{"formula": "Ta2TeSe3", "sg": "P-6m2", "xc": "HSE06 hybrid DFT", "sizes of the largest moments within atomic spheres (Ta) [μB]": 0.44}
{"formula": "Ti3SBr6Cl", "sg": "P3m1", "xc": "HSE06 hybrid DFT", "sizes of the largest moments within atomic spheres (Ti) [μB]": 0.81}
{"formula": "PaFeSr2O6", "sg": "Fm-3m", "xc": "HSE06 hybrid DFT", "sizes of the largest moments within atomic spheres (Fe) [μB]": 4.05}
{"formula": "CuRbCl2F", "sg": "I4/mcm", "xc": "HSE06 hybrid DFT", "sizes of the largest moments within atomic spheres (Cu) [μB]": 0.74}
{"formula": "NiAsS", "sg": "Pmn21", "xc": "HSE06 hybrid DFT", "sizes of the largest moments within atomic spheres (Ni) [μB]": 1.05}
{"formula": "RuRbCs2F6", "sg": "Fm-3m", "xc": "HSE06 hybrid DFT", "sizes of the largest moments within atomic spheres (Ru) [μB]": 0.66}
{"formula": "VLi2Br2Cl2", "sg": "Cmmm", "xc": "HSE06 hybrid DFT", "sizes of the largest moments within atomic spheres (V) [μB]": 2.51}
{"formula": "URb3Cl7", "sg": "Cm", "xc": "HSE06 hybrid DFT", "sizes of the largest moments within atomic spheres (U) [μB]": 1.88}
{"formula": "BiV5O10", "sg": "P1", "xc": "HSE06 hybrid DFT", "sizes of the largest moments within atomic spheres (V) [μB]": 1.45}
{"formula": "MnNaKCl4", "sg": "P21/m", "xc": "HSE06 hybrid DFT", "sizes of the largest moments within atomic spheres (Mn) [μB]": 4.30}
{"formula": "MoCdF6", "sg": "R-3", "xc": "HSE06 hybrid DFT", "sizes of the largest moments within atomic spheres (Mo) [μB]": 1.12}
{"formula": "MnAg3O4", "sg": "C2/m", "xc": "HSE06 hybrid DFT", "sizes of the largest moments within atomic spheres (Mn) [μB]": 2.72, "sizes of the largest moments within atomic spheres (O) [μB]": 0.27, "sizes of the largest moments within atomic spheres (Ag) [μB]": 0.21}
{"formula": "FeRb3O3", "sg": "C2/m", "xc": "HSE06 hybrid DFT", "sizes of the largest moments within atomic spheres (Fe) [μB]": 3.70, "sizes of the largest moments within atomic spheres (O) [μB]": 0.22}
{"formula": "Co2Mn3FeP6O24", "sg": "P1", "xc": "HSE06 hybrid DFT", "sizes of the largest moments within atomic spheres (Fe) [μB]": 4.04, "sizes of the largest moments within atomic spheres (Mn) [μB]": 3.30, "sizes of the largest moments within atomic spheres (Co) [μB]": 2.67}
{"formula": "V2NaO5", "sg": "Pmn21", "xc": "HSE06 hybrid DFT", "sizes of the largest moments within atomic spheres (V) [μB]": 0.64}
{"formula": "Pt2CuCa7O12", "sg": "C2", "xc": "HSE06 hybrid DFT", "sizes of the largest moments within atomic spheres (Cu) [μB]": 0.71}